First-principles data

Task: estimate the SevenNet-0 (machine-learned potential) result for a neutral vacant Nb site (Va_Nb) (site 3 of 3) in TiNb5C3 (space group R3) (36-site supercell, all Δμ = 0 relative to the elemental phases).
Answer: formation energy E_f 3.78 eV

Task: estimate the DFT (r2SCAN) result for a neutral vacant Cd site (Va_Cd) in CdHgZn2Te4 (space group Amm2) (32-site supercell, all Δμ = 0 relative to the elemental phases).
Answer: formation energy E_f 2.60 eV

Task: estimate the DFT (PBEsol) result for a neutral vacant Sc site (Va_Sc) (12-fold site) in Sc5Ga2Te (space group Fmmm) (32-site supercell, all Δμ = 0 relative to the elemental phases).
Answer: formation energy E_f 1.69 eV

Task: estimate the DFT (r2SCAN) result for a neutral vacant Sc site (Va_Sc) in ScZrNi2 (space group Fm-3m) (32-site supercell, all Δμ = 0 relative to the elemental phases) (remark: doubtful).
Answer: formation energy E_f 2.28 eV

Task: estimate the DFT (PBEsol) result for a neutral vacant As site (Va_As) (next to 3 Ga and 1 In) in In5Ga2P5As2 (space group Cm) (42-site supercell, all Δμ = 0 relative to the elemental phases) (remark: doubtful: it relaxed to a cell whose proportions differ from the given one's by over 8%).
Answer: formation energy E_f 2.90 eV

Task: estimate the DFT (PBEsol) result for a neutral Sb vacancy in RaCdSbF (space group P4/nmm) (32-atom cell, from the pure elements) (remark: doubtful).
Answer: formation energy E_f 1.42 eV

Q: What does PET-OMat-S (machine-learned potential) give for a neutral vacant Ca site (Va_Ca) in Ca2Ru3O8 (space group C2/m) (26-site supercell, all Δμ = 0 relative to the elemental phases)?
A: The formation energy E_f is 5.77 eV.

Task: estimate the r2SCAN+D4 result for a neutral vacant O site (Va_O) (site 1 of 3) in barium diselenite (space group C2/c) (32-site supercell, all Δμ = 0 relative to the elemental phases) (remark: doubtful: it includes the strain energy of another functional's geometry).
Answer: formation energy E_f 2.13 eV

Q: What does hybrid DFT (HSE06) give for a neutral vacant Y site (Va_Y) in YAuSi (space group P63mc) (24-site supercell, all Δμ = 0 relative to the elemental phases) (remark: doubtful: it includes the strain energy of another functional's geometry)?
A: The formation energy E_f is 4.43 eV.

Task: estimate the mBEEF result for a neutral O vacancy (next to 1 Mo and 1 Ti) in Ba3Ti2MoO9 (space group P-3m1) (30-atom cell, from the pure elements) (remark: doubtful: it includes the strain energy of another functional's geometry).
Answer: formation energy E_f 6.01 eV

Q: What does hybrid DFT (HSE06) give for a neutral As vacancy (next to 4 Al) in Ga3Al5P4As4 (space group R3m) (48-atom cell, from the pure elements) (remark: doubtful: it includes the strain energy of another functional's geometry)?
A: The formation energy E_f is 4.48 eV.

Task: estimate the MACE-MPA-0 (machine-learned potential) result for a neutral Si vacancy in Pt2GeSi (space group P21/m) (32-atom cell, from the pure elements).
Answer: formation energy E_f 1.38 eV

Task: estimate the MS1 result for a neutral Ti-on-Nb antisite (site 3 of 3) in Nb3TiC2Sn2 (space group P3m1) (32-atom cell, from the pure elements) (remark: doubtful: it includes the strain energy of another functional's geometry).
Answer: formation energy E_f -0.55 eV

Q: What does MS0 give for a neutral O interstitial defect (O_i) in WMo (space group R3) (32-atom supercell, W-rich conditions) (remark: doubtful: it includes the strain energy of another functional's geometry)?
A: The formation energy E_f is 0.30 eV.

Q: What does DFT (r2SCAN) give for a neutral H interstitial defect (H_i) in MgZr2Al (space group I4/mmm) (32-site supercell, all Δμ = 0 relative to the elemental phases)?
A: The formation energy E_f is -0.51 eV.

Task: estimate the LAK result for a neutral vacant Sr site (Va_Sr) in Sr3MgO (space group Pm-3m) (40-site supercell, all Δμ = 0 relative to the elemental phases) (remark: doubtful: it includes the strain energy of another functional's geometry).
Answer: formation energy E_f 1.25 eV

Q: What does hybrid DFT (HSE06) give for a neutral vacant S site (Va_S) in Hf6NS (space group P-31c) (32-site supercell, all Δμ = 0 relative to the elemental phases) (remark: doubtful: it includes the strain energy of another functional's geometry)?
A: The formation energy E_f is 3.31 eV.

Q: What does DFT (PBEsol) give for a neutral vacant Hg site (Va_Hg) in BeHgS2 (space group R3m) (28-site supercell, all Δμ = 0 relative to the elemental phases)?
A: The formation energy E_f is 1.33 eV.

Q: What does vdW-DF-cx give for a neutral vacant Y site (Va_Y) in YAg5 (space group F-43m) (24-atom supercell, Ag-rich conditions) (remark: doubtful: it includes the strain energy of another functional's geometry)?
A: The formation energy E_f is 2.31 eV.

Q: What does DFT (r2SCAN) give for neutral antisite Rb on the Cs sublattice (Rb_Cs) in CsRbMg2Bi2 (space group P4mm) (48-site supercell, all Δμ = 0 relative to the elemental phases)?
A: The formation energy E_f is 0.03 eV.

Task: estimate the r2SCAN+rVV10 result for a neutral vacant Ga site (Va_Ga) in GaPOS3 (space group P1) (36-site supercell, all Δμ = 0 relative to the elemental phases) (remark: doubtful: it includes the strain energy of another functional's geometry).
Answer: formation energy E_f 4.79 eV

Task: estimate the DFT (r2SCAN) result for a neutral vacant Ta site (Va_Ta) (site 1 of 4) in Ta5MoN6 (space group P-6) (36-site supercell, all Δμ = 0 relative to the elemental phases).
Answer: formation energy E_f 3.13 eV

Task: estimate the r2SCAN+D3(BJ) result for a neutral vacant Te site (Va_Te) (site 1 of 3) in Zn8SSeTe6 (space group Pmm2) (32-site supercell, all Δμ = 0 relative to the elemental phases).
Answer: formation energy E_f 3.47 eV

Q: What does MS-B86bl give for neutral antisite Ge on the Se sublattice (Ge_Se) (site 3 of 5) in SnGe5SSe5 (space group Pm) (24-site supercell, all Δμ = 0 relative to the elemental phases) (remark: doubtful: it includes the strain energy of another functional's geometry)?
A: The formation energy E_f is 1.46 eV.